First-principles data

Formula	Symmetry	Case	Theory	Remark	Isotropic ¹¹B hyperfine coupling constant [MHz]	Dipolar hyperfine coupling T of ¹¹B (A∥ = a$_{iso}$ + 2T) [MHz]	¹¹B quadrupolar coupling constant C$_{Q}$ [MHz]	Integrated spin magnetization in the atom's Voronoi volume [electrons]
BN	F-43m	C on B's site next to Si on B's site, charge +1, spin 1/2, about Cs symmetry, nucleus: B with 4 N at 1.55 to 1.61 Å, 2.58 Å from the atom with the most spin, mean of 2 alike	PBEsol on HSE06 geometries	this charge is never the stable one	3.60	1.13	0.53	0.010